Ba2LaYSe4 (P2/m), neutral Ba vacancy (site 2 of 2), 32-atom cell
functional: r2SCAN meta-GGA
mean radial displacement of the defect's first coordination shell (positive outward): 0.003 Å
maximum host-atom displacement: 0.080 Å

Y$_6$C$_2$N (C2/m), neutral antisite C on the N sublattice (CN), 36-atom supercell
functional: r2SCAN meta-GGA
mean radial displacement of the defect's first coordination shell (positive outward): 0.019 Å
maximum host-atom displacement: 0.034 Å

MgLa$_2$Au$_3$Ga$_4$ (P$\bar{4}$m2), neutral Ga-site vacancy (VGa) (site 2 of 3), 30-atom supercell
functional: r2SCAN meta-GGA
mean radial displacement of the defect's first coordination shell (positive outward): -0.056 Å
maximum host-atom displacement: 0.120 Å

Ga$_8$P$_6$AsSb (Amm2), neutral P-site vacancy (VP) (site 2 of 3), 32-atom supercell
functional: r2SCAN meta-GGA
mean radial displacement of the defect's first coordination shell (positive outward): -0.081 Å
maximum host-atom displacement: 0.172 Å

NbFeCo$_4$ (F$\bar{4}$3m), neutral Co-site vacancy (VCo), 24-atom supercell
functional: DFT (PBEsol)
mean radial displacement of the defect's first coordination shell (positive outward): -0.116 Å
maximum host-atom displacement: 0.132 Å

ordered GaP$_{0.75}$As$_{0.25}$ (Cmc2$_1$), neutral antisite As on the P sublattice (AsP) (site 1 of 2), 32-atom supercell
functional: r2SCAN meta-GGA
mean radial displacement of the defect's first coordination shell (positive outward): 0.058 Å
maximum host-atom displacement: 0.063 Å

FeCo$_{14}$Ge (P4/mmm), neutral Co-site vacancy (VCo) (site 2 of 5), 32-atom supercell
functional: DFT (PBEsol)
mean radial displacement of the defect's first coordination shell (positive outward): -0.031 Å
maximum host-atom displacement: 0.034 Å

Cd$_4$Hg$_2$SSe$_5$ (R3), neutral Hg-site vacancy (VHg) (site 2 of 2), 24-atom supercell
functional: r2SCAN meta-GGA
mean radial displacement of the defect's first coordination shell (positive outward): -0.186 Å
maximum host-atom displacement: 0.205 Å

Ta$_3$W$_2$ (I4/mmm), neutral antisite Ta on the W sublattice (TaW), 25-atom supercell
functional: r2SCAN meta-GGA
mean radial displacement of the defect's first coordination shell (positive outward): 0.029 Å
maximum host-atom displacement: 0.032 Å

ordered In$_{0.125}$Al$_{0.875}$N (Pm), neutral N-site vacancy (VN) (site 3 of 8), 32-atom supercell
functional: r2SCAN meta-GGA
mean radial displacement of the defect's first coordination shell (positive outward): -0.001 Å
maximum host-atom displacement: 0.472 Å

YAuIn (P31m), neutral antisite Y on the In sublattice (YIn), 27-atom supercell
functional: r2SCAN meta-GGA
mean radial displacement of the defect's first coordination shell (positive outward): 0.014 Å
maximum host-atom displacement: 0.146 Å

Mg$_2$RhAl$_4$Ge$_2$ (C2/m), neutral antisite Rh on the Ge sublattice (RhGe), 36-atom supercell
functional: DFT (PBEsol)
mean radial displacement of the defect's first coordination shell (positive outward): -0.147 Å
maximum host-atom displacement: 0.228 Å

Ga$_6$AlP$_4$As$_3$ (Imm2), neutral antisite As on the Ga sublattice (AsGa) (site 2 of 6), 28-atom supercell
functional: DFT (PBEsol)
mean radial displacement of the defect's first coordination shell (positive outward): 0.118 Å
maximum host-atom displacement: 0.127 Å

La$_6$RhP$_2$S$_3$ (C2/m), neutral P-site vacancy (VP), 36-atom supercell
functional: r2SCAN meta-GGA
mean radial displacement of the defect's first coordination shell (positive outward): 0.048 Å
maximum host-atom displacement: 0.097 Å

Pb6SSeTe4 (P1, No. 1), neutral Te monovacancy (site 3 of 4), 36-atom cell
functional: DFT (PBEsol)
mean radial displacement of the defect's first coordination shell (positive outward): -0.059 Å
maximum host-atom displacement: 0.404 Å

Ti$_4$Pt$_3$ (R$\bar{3}$), neutral Ti-site vacancy (VTi) (site 2 of 3), 28-atom supercell
functional: r2SCAN meta-GGA
mean radial displacement of the defect's first coordination shell (positive outward): -0.038 Å
maximum host-atom displacement: 0.187 Å

TaNbSn (I4mm), neutral Nb-site vacancy (VNb), 27-atom supercell
functional: r2SCAN meta-GGA
mean radial displacement of the defect's first coordination shell (positive outward): -0.008 Å
maximum host-atom displacement: 0.078 Å

Y$_6$Ge$_2$BiTe$_3$ (C2/m), neutral antisite Bi on the Te sublattice (BiTe) (site 1 of 2), 36-atom supercell
functional: r2SCAN meta-GGA
mean radial displacement of the defect's first coordination shell (positive outward): -0.022 Å
maximum host-atom displacement: 0.029 Å

barium hexafluorostannate (Fm-3m), neutral Ba vacancy, 32-atom cell
functional: r2SCAN meta-GGA
mean radial displacement of the defect's first coordination shell (positive outward): 0.007 Å
maximum host-atom displacement: 0.007 Å

La$_3$Au$_8$Al$_3$ (P$\bar{1}$), neutral La-site vacancy (VLa) (8-fold site), 28-atom supercell
functional: r2SCAN meta-GGA
mean radial displacement of the defect's first coordination shell (positive outward): -0.101 Å
maximum host-atom displacement: 0.396 Å

LaPtNi2 (C2/m), neutral La vacancy (20-fold site), 36-atom cell
functional: r2SCAN meta-GGA
mean radial displacement of the defect's first coordination shell (positive outward): -0.125 Å
maximum host-atom displacement: 1.570 Å

NiCu4 (I4/mmm), neutral Ni vacancy, 25-atom cell
functional: r2SCAN meta-GGA
mean radial displacement of the defect's first coordination shell (positive outward): -0.019 Å
maximum host-atom displacement: 0.040 Å

Zr$_6$RuSn$_2$ (P$\bar{6}$2m), neutral Sn-site vacancy (VSn), 27-atom supercell
functional: r2SCAN meta-GGA
mean radial displacement of the defect's first coordination shell (positive outward): -0.096 Å
maximum host-atom displacement: 0.178 Å

PtPdNi2Si2 (P4mm), neutral Pd-on-Si antisite (next to 4 Ni, 4 Pd and 1 Pt), 24-atom cell
functional: r2SCAN meta-GGA
mean radial displacement of the defect's first coordination shell (positive outward): 0.130 Å
maximum host-atom displacement: 0.273 Å

Ba$_2$Au$_5$As$_3$ (P$\bar{4}$m2), neutral antisite Au on the Ba sublattice (AuBa), 30-atom supercell
functional: r2SCAN meta-GGA
mean radial displacement of the defect's first coordination shell (positive outward): -0.132 Å
maximum host-atom displacement: 1.382 Å

Mg$_3$Cd$_2$ZnS$_6$ (P3m1), neutral Zn-site vacancy (VZn), 48-atom supercell
functional: r2SCAN meta-GGA
mean radial displacement of the defect's first coordination shell (positive outward): 0.059 Å
maximum host-atom displacement: 0.247 Å

Hf2S3Se (P21/m), neutral S vacancy (site 2 of 3), 24-atom cell
functional: r2SCAN+D3(BJ)
mean radial displacement of the defect's first coordination shell (positive outward): 0.076 Å
maximum host-atom displacement: 0.090 Å

K$_3$ScTa$_2$O$_9$ (P$\bar{3}$m1), neutral O-site vacancy (VO) (next to 1 Sc and 1 Ta), 30-atom supercell
functional: r2SCAN meta-GGA
mean radial displacement of the defect's first coordination shell (positive outward): 0.298 Å
maximum host-atom displacement: 0.310 Å

NaAu$_3$HfTe$_4$ (P$\bar{4}$3m), neutral antisite Hf on the Na sublattice (HfNa), 36-atom supercell
functional: r2SCAN meta-GGA
mean radial displacement of the defect's first coordination shell (positive outward): -0.231 Å
maximum host-atom displacement: 0.231 Å

ZrTiAs$_2$Te$_2$ (Imm2), neutral Ti-site vacancy (VTi), 30-atom supercell
functional: r2SCAN meta-GGA
mean radial displacement of the defect's first coordination shell (positive outward): 0.008 Å
maximum host-atom displacement: 0.110 Å

BeZnSn$_2$As$_4$ (I$\bar{4}$2m), neutral Zn-site vacancy (VZn), 32-atom supercell
functional: r2SCAN meta-GGA
mean radial displacement of the defect's first coordination shell (positive outward): -0.073 Å
maximum host-atom displacement: 0.094 Å

WMo$_3$S$_2$Te$_6$ (Cm), neutral Mo-site vacancy (VMo) (site 3 of 3), 24-atom supercell
functional: r2SCAN+rVV10
mean radial displacement of the defect's first coordination shell (positive outward): 0.001 Å
maximum host-atom displacement: 0.525 Å